First-principles data

When H interstitial close to the Si(001)/HfSiO4 interface (4.1 Å into the amorphous HfSiO4 from interface 2, the lower (001) face of Si against HfSiO4, bonded to 1 O at charge +1, bonded to 1 Hf + 1 Si at charge -1) is calculated with TASK (remark: one site in one model; includes a wider rearrangement of the stack; the same calculation in HSE06 missed its lab check), the transition level above valence band of Si (+1/-1) is 0.69 eV.